DFT results

According to Stillinger-Weber (force field), a sheet of WMoS4 (+0.8% uniaxial strain along a shortest lattice vector) has a lowest ω_opt(Γ) (< 0 if imaginary) of 141.8 cm^-1. At the PBE+D3(BJ) level, MoCrO6 (space group Pm) shows a lowest ω_opt(Γ) (< 0 if imaginary) of 70.04 cm^-1. At the SevenNet-l3i5 (machine-learned potential) level, the hafnium titanium molybdenum silicide Hf2TiMoSi4 (space group Pm) shows a lowest ω_opt(Γ) (< 0 if imaginary) of 102.6 cm^-1. According to SevenNet-l3i5 (machine-learned potential), rutile GeO2 (space group P42/mnm) (uniaxial [100] strain of +0.8%) has a lowest ω_opt(Γ) (< 0 if imaginary) of 156.9 cm^-1. At the PET-OMat-S (machine-learned potential) level, the silver bismuth sulfide Ag2BiS3 (space group P21/c) shows a lowest ω_opt(Γ) (< 0 if imaginary) of 16.69 cm^-1. According to LDA, t-Se ((0001) in-plane biaxial strain of +3%, no out-of-plane cell relaxation) (remark: doubtful: it relaxed to a cell whose proportions differ from the given one's by over 8%) has a lowest ω_opt(Γ) (< 0 if imaginary) of 123.4 cm^-1. According to r2SCAN, intermetallic YGa2 (space group P6/mmm) (uniaxial [0001] strain of -3%) (remark: doubtful: two programs disagree under PBEsol) has a lowest ω_opt(Γ) (< 0 if imaginary) of 27.56 cm^-1. At the PBEsol level, rorisite (CaClF) (pressurized to 5 GPa) shows a lowest ω_opt(Γ) (< 0 if imaginary) of 158.8 cm^-1, a ⟨ε∞⟩ of 3.249, a static refractive index n(0) averaged over directions of 1.802 and a birefringence (ne − no) of -0.032. As measured, CaClF (rorisite, P4/nmm) at ambient pressure has a refractive index of 1.635 (at 589 nm, along c). At the SevenNet-0 (machine-learned potential) level, the bismuth scandium aluminum oxide Bi2ScAlO6 (space group P-6m2) shows a lowest ω_opt(Γ) (< 0 if imaginary) of 51.11 cm^-1. According to PBEsol, the zirconium nitride ZrN (space group P63/mmc) (-1.5% isotropic strain within the (0001) plane) has a lowest ω_opt(Γ) (< 0 if imaginary) of 189.2 cm^-1. At the PBE level, a nanosheet of molybdenum sulfide MoS2 (under an in-plane biaxial strain of +2.4%) shows a lowest ω_opt(Γ) (< 0 if imaginary) of 268.3 cm^-1. At the MACE-MPA-0 (machine-learned potential) level, intermetallic Co3Rh (space group R-3m) shows a lowest ω_opt(Γ) (< 0 if imaginary) of 88.91 cm^-1. According to PET-OMAD-S (machine-learned potential), tetragonal HfO2 ([100]–[001] shear strain: +1.5%) has a lowest ω_opt(Γ) (< 0 if imaginary) of 89.51 cm^-1. According to PBE, α′-Ag3In (space group Pm-3m) (-0.8% isotropic strain within the (111) plane) has a lowest ω_opt(Γ) (< 0 if imaginary) of 85.25 cm^-1. At the MACE-MPA-0 (machine-learned potential) level, intermetallic MgRh2Al (space group Fm-3m) shows a lowest ω_opt(Γ) (< 0 if imaginary) of 181.3 cm^-1. According to LDA, a nanosheet of hafnium selenide HfSe2 has a lowest ω_opt(Γ) (< 0 if imaginary) of 94.97 cm^-1. According to PBEsol, the tantalum vanadium oxide Ta3VO10 (space group Pm) (-1.5% isotropic strain within the (100) plane) has a lowest ω_opt(Γ) (< 0 if imaginary) of -60.65 cm^-1. At the r2SCAN level, CGePb2 (space group P-4m2) shows a lowest ω_opt(Γ) (< 0 if imaginary) of 46.62 cm^-1. At the MACE-MPA-0 (machine-learned potential) level, the zirconium platinum silicide ZrPtSi (space group Pnma) ([001]–[010] shear strain: +5.4%) shows a lowest ω_opt(Γ) (< 0 if imaginary) of 81.00 cm^-1. According to PET-MAD-S 1.6 (machine-learned potential), C2SiTi (space group P63mc) (-3% isotropic strain within the (0001) plane) has a lowest ω_opt(Γ) (< 0 if imaginary) of 111.2 cm^-1. According to PBEsol, the hafnium molybdenum oxide HfMoO5 (space group Pm) has a lowest ω_opt(Γ) (< 0 if imaginary) of -241.3 cm^-1. According to MACE-MPA-0 (machine-learned potential), a nanosheet of In2SSe (in-plane uniaxial ε = +2%, ⊥ shortest lattice translation) has a lowest ω_opt(Γ) (< 0 if imaginary) of 41.85 cm^-1. At the PBE level, hcp Zn (uniaxial strain ∥ [0001]: +2%, transverse dimensions constant) shows a lowest ω_opt(Γ) (< 0 if imaginary) of 62.61 cm^-1. According to PBE, Cu2InScO4 (space group P-3m1) (on the lattice of Cu2InAlO4) has a lowest ω_opt(Γ) (< 0 if imaginary) of 32.11 cm^-1.